Simulation summary

Al₂AuBaGe(100) surface [#107], 8.9 Å film by HSE06 (remark: doubtful) -> density of states within about 0.2 eV of the Fermi level 0.412 states/eV per atom
Ti2Ge [P4/nmm], (101) surface, 9.7 Å film by r²SCAN+SOC -> density of states within about 0.2 eV of the Fermi level 1.161 states/eV per atom
Mo₂W₄C₃ [#8] by OFR2 -> density of states within about 0.2 eV of the Fermi level 0.601 states/eV per atom
Al₅NiRh₂Ru₂, thin (110)-oriented layer, about 8 Å thick, with Pt for the outermost Ru by LDA (remark: doubtful) -> density of states within about 0.2 eV of the Fermi level 0.371 states/eV per atom
Ag3Cu [P-6m2], (11-20) surface, 5.6 Å film by r2SCAN -> density of states within about 0.2 eV of the Fermi level 0.362 states/eV per atom
La₂Mg₃Sr(101) surface [#123], 15.1 Å film by r2SCAN -> density of states within about 0.2 eV of the Fermi level 1.029 states/eV per atom
In₂AuNi(112̄0) surface [#164], 6.2 Å film by HISS (remark: doubtful) -> density of states within about 0.2 eV of the Fermi level 0.367 states/eV per atom
VPt4 [I4/m] by BEEF-vdW -> density of states within about 0.2 eV of the Fermi level 1.230 states/eV per atom